Computed values

| Formula | Symmetry | Case | Functional | Remark | Result |
|---|---|---|---|---|---|
| a-TiO2 (4.1 OH/nm²) | - | reaction [C2H5O]* + MoO2Cl2 → Cl* + [C2H5O]MoO2Cl at a full inhibitor layer of ethanol (bound by EtOH + OH* → C2H5O* + H2O; 4.1 per nm²), surface cell area 1.46 nm², p = 10 Pa | transition-state theory on rev-vdW-DF2//r2SCAN+rVV10 | not checked against measurements; no saddle was found; one patch of a glass that a learned potential made; the products lie above the transition state; with estimated vibrations | log10 of the reactive uptake coefficient at 400 °C -0.1 |
| H_fcc/Ru(0001) at θ_H = 1 | - | C atom (in C5H9N2, which has no bond to the surface; bonded to 3 H and N; one of 2 alike) of reacted 1,3-dimethylimidazol-2-ylidene (turned into C5H9N2 (with H from the slab, with no bond to the surface)), adsorbed at a surface density of 0.99 × 10¹⁴ per cm² | PBEsol ΔSCF on r2SCAN+rVV10 geometries | not checked against measurements; other products may be lower; the hole is probably overscreened in this small cell; a charge-transfer final state, so the main line may lie higher | core-level C 1s binding-energy shift (relative to C bonded to 3 H and N in gaseous IMe, after adding the adsorbate-free surface's work function) 0.52 eV |
| shorted metal-ferroelectric-metal structure of Pca2_1 Hf0.5Zr0.5O2(001) with Mo(110) as top and bottom electrodes | - | 8 cation planes thick, ordered alloy, bcc Mo strained to fit the film, abrupt single-domain model, polarization counted from cubic fluorite, with W in place of all the outermost cations and 1 O added for each outermost cation at its top interface, polarized toward the top interface | LDA on r2SCAN+rVV10 geometries | the same calculation in HSE06 missed its lab check | electron barrier Φe at the interface with negative bound polarization charge 1.36 eV; φBn at the interface where P points from the film into the electrode 1.12 eV; Φp (P pointing away from the interface) 2.64 eV; hole Schottky barrier height with polarization pointing toward the interface 2.88 eV |
| amorphous InGaZnO4 of low density (5.24 g/cm³) | - | O atom (bonded to 2 In and 1 Zn at 1.85 to 2.10 Å), defect-free, quenched sample 3 | r²SCAN | such values missed their lab check; a learned potential made the glass | nuclear quadrupole coupling constant C_Q of ¹⁷O 4.84 MHz; electric field gradient asymmetry parameter 0.44 |
| Y3Ni6Al2 | Im-3m | at the r2SCAN equilibrium geometry | LAK + Boltzmann transport with a constant mean free path | not checked against measurements | three-axis average of the transverse orbital MR at a field-mean free path product of 100 T nm 3.5 %; three-axis average of the transverse orbital MR at a field-mean free path product of 1000 T nm 67 %; longitudinal orbital magnetoresistance Δρ/ρ at Bℓ = 100 T nm, averaged over three axes 2.2 %; longitudinal orbital magnetoresistance Δρ/ρ at Bℓ = 1000 T nm, averaged over three axes 34 % |
| the gas-phase dissociation BMeI → BMe + I | - | - | ωB97M-V//ωB97X-D3(BJ) | not checked against measurements | bond cleavage energy at 0 K 2.27 eV |
| gas-phase ion-pair formation e⁻ + Si(NHSiMe3) → Si⁻ + NHSiMe3⁺ (rearranged) + e⁻ | - | - | B2GP-PLYP-D3(BJ)//ωB97X-D3(BJ) | not checked against measurements | thermochemical threshold Eth(0 K) 8.95 eV |
| an interstitial O2 molecule in amorphous In-Zn oxide (In:Zn = 5:1) | - | at a site beside a void where it rests at charge 0 as a triplet O2 molecule, with O bonded to In at 2.65 Å, and O bonded to In at 2.54 Å | HSE06 | a learned potential made the glass; not checked against measurements, and a related check on crystals missed; one site in one model | effective correlation energy U 1.09 eV |
| InSb | F-43m | CTB on (111), rotation twin, +3% strain along the plane normal (tension positive), mechanical work at that constant stress taken into account | r²SCAN | not checked against measurements | fault energy per unit area 13.8 mJ/m² |
| 180° wall between polar domains on the (31-40) plane of wurtzite GaN | - | array of kinks spaced 3.5 cells apart on an IDB*, wall moves as the kinks move, -2% equibiaxial strain in the (0001) plane | r2SCAN+rVV10 | not checked against measurements; small changes of the gap are unreliable | calculated E_gap (of a single domain, on the supercell's k-mesh) 2.4 eV; calculated E_gap (with the walls, on the supercell's k-mesh) 2.5 eV; E_VBM − E_VBM(single domain) -0.02 eV; ΔEc relative to a single domain 0.06 eV |
| gas-phase ligand-exchange reaction Rh(CH2CHCH2)(CO)2 + BH3 → RhH(CO)2 + BH2CH2CHCH2 | - | - | transition-state theory with Eckart tunneling on CCSD(T)//ωB97X-D3(BJ) | not checked against measurements; in ωB97M-V at 300 °C it's limited by the products' separation, so only an upper bound; overstated, as the saddle lies below the reactants; its basis overbinds saddles with such heavy atoms, so the barrier is probably too low | log10 rate constant (cm3 molecule-1 s-1, 100 °C, high-P limit) -22.0; log10 rate constant (cm3 molecule-1 s-1, 200 °C, high-P limit) -18.7; log10 rate constant (cm3 molecule-1 s-1, 300 °C, high-P limit) -16.6; log10 rate constant (cm3 molecule-1 s-1, 400 °C, high-P limit) -15.0 |
| SiO2 on Si(001) (model 2) | - | Si dangling bond (backed by three Si, a centre of the Pb family) near the interface, 1.2 Å into the Si from interface 2, total charge 0, reaction: Si-H + H2O → Si-OH + H2 | r²SCAN | one path at one site in one model; a route with other bond changes is lower; not checked against measurements | ΔE‡ (forward) 1.81 eV; activation energy of the reverse reaction 2.14 eV |